Mo/o-Hf0.5Zr0.5O2/Mo stack in short circuit ((001)-oriented Pca2_1 film, (110)-oriented metal), 8 cation planes thick, ordered alloy, bcc Mo strained to fit the film, abrupt single-domain model, polarization counted from cubic fluorite, with Al in place of all the outermost cations and 1/2 O removed for each outermost cation at its top interface, polarized away from the top interface | TASK on r2SCAN+rVV10 geometries (remark: not checked against measurements) | n-type Schottky barrier shift at the top interface with respect to the stoichiometric case 1.12 eV
a shorted capacitor of polar (Pca21) Hf0.5Zr0.5O2 (001) between W(110) electrodes, 8 cation planes thick, ordered alloy, bcc W strained to fit the film, abrupt single-domain model, polarization counted from cubic fluorite, with 1/2 O added and 1/2 H added for each outermost cation at its top interface, polarized away from the top interface | LDA on r2SCAN+rVV10 geometries (remark: not checked against measurements) | n-type Schottky barrier shift at the top interface with respect to the stoichiometric case 0.04 eV
short-circuited Al(111)/wurtzite Al0.67Sc0.33N(0001)/Al(111) capacitor, 8 cation planes thick, ordered alloy with zigzag chains of the rarer cation, fcc Al strained to fit the film, abrupt single-domain model, with 1/3 N removed and 1/3 O added for each outermost cation at its top interface, polarized away from the top interface | r2SCAN+rVV10 (remark: not checked against measurements; an electrode reconstructed in the reference capacitor) | n-type Schottky barrier shift at the top interface with respect to the stoichiometric case -0.12 eV
Ru/o-Hf0.5Zr0.5O2/Ru stack in short circuit ((111)-oriented Pca2_1 film, (0001)-oriented metal), 6 cation planes thick, ordered alloy, hcp Ru strained to fit the film, abrupt single-domain model, polarization counted from cubic fluorite, with 1/2 F added for each outermost cation at its top interface, polarized away from the top interface | r2SCAN+rVV10 (remark: not checked against measurements) | n-type Schottky barrier shift at the top interface with respect to the stoichiometric case -0.06 eV
short-circuited Mo(110)/wurtzite Al0.67Sc0.33N(0001)/Mo(110) capacitor, 8 cation planes thick, ordered alloy with zigzag chains of the rarer cation, bcc Mo strained to fit the film, abrupt single-domain model, with 2/3 N added for each outermost cation at its top interface, polarized away from the top interface | TASK on r2SCAN+rVV10 geometries (remark: not checked against measurements; an electrode reconstructed) | n-type Schottky barrier shift at the top interface with respect to the stoichiometric case 0.84 eV
ferroelectric Pca2_1 Hf0.5Zr0.5O2(001) film sandwiched between Ti-terminated TiN(111) electrodes under short-circuit conditions, 8 cation planes thick, ordered alloy, rock-salt TiN strained to fit the film, abrupt single-domain model, polarization counted from cubic fluorite, with Ti in place of all the outermost cations at its top interface, polarized away from the top interface | RPBE on r2SCAN+rVV10 geometries (remark: not checked against measurements; the film became distorted at an interface; the reference film became distorted at an interface) | n-type Schottky barrier shift at the top interface with respect to the stoichiometric case 0.42 eV
a shorted capacitor of wurtzite Al0.67Sc0.33N (0001) between Pt(111) electrodes, 8 cation planes thick, ordered alloy with zigzag chains of the rarer cation, fcc Pt strained to fit the film, abrupt single-domain model, with 1/3 N removed for each outermost cation at its top interface, polarized away from the top interface | TASK on r2SCAN+rVV10 geometries (remark: not checked against measurements) | n-type Schottky barrier shift at the top interface with respect to the stoichiometric case -0.30 eV
a shorted capacitor of tetragonal (P4mm) BaTiO3 (001) between SrO-ended SrRuO3(001) electrodes, 17 cation planes thick, ending in TiO2, cubic perovskite SrRuO3 strained to fit the film, abrupt single-domain model, with Zr in place of all the outermost cations at its top interface, polarized away from the top interface | LDA on r2SCAN+rVV10 geometries (remark: not checked against measurements; a band edge is near the Fermi level in r2SCAN+rVV10, so carriers may spill into the film) | n-type Schottky barrier shift at the top interface with respect to the stoichiometric case -0.20 eV
MFM capacitor at 0 V (ferroelectric: tetragonal P4mm PbTiO3 (001), both electrodes: Pt (001)), 17 cation planes thick, ending in PbO, fcc Pt strained to fit the film, abrupt single-domain model, with Ca in place of all the outermost cations at its top interface, polarized away from the top interface | TASK on r2SCAN+rVV10 geometries (remark: not checked against measurements) | n-type Schottky barrier shift at the top interface with respect to the stoichiometric case 0.30 eV
wurtzite-phase Al0.67Sc0.33N (0001) layer between two grounded Ti-terminated TiN (111) contacts, 8 cation planes thick, ordered alloy with zigzag chains of the rarer cation, rock-salt TiN strained to fit the film, single domain, with 1/3 N added for each outermost cation at its top interface, polarized toward the top interface | TASK on r2SCAN+rVV10 geometries (remark: not checked against measurements; the electrode is strained by up to 5.6%) | n-type Schottky barrier shift at the top interface with respect to the stoichiometric case -0.13 eV